Crystal & System & Functional & Remark & Excess energy per surface area (mean of both faces, relative to the crystal and free NH3 and H2O at 0 K) [J/m²] & Energy relative to the bulk monoclinic (P21/c) phase and free NH3 and H2O at 0 K [meV per cation] & Energy change from the bare film (per 3 O replaced by 2 N, taking up NH3 and giving off H2O, negative if favorable) [eV] & Magnitude of the difference between its faces' vacuum levels [eV] \\
\hline
vacuum-separated HfO₂ (112) slab containing 8 cation planes and constructed from the tetragonal structure (space group P42/nmc) & indices referred to a 3.6 × 3.6 × 5.2 Å cell, 1 × (2 N substituting for 3 O) per 36 Å² surface cell on each side & HSE06 on r2SCAN+rVV10 geometries & not checked against measurements; the film left that phase as it relaxed, and what it became depends on the search & 3.046 & 1019.0 & 3.085 & 0.03 \\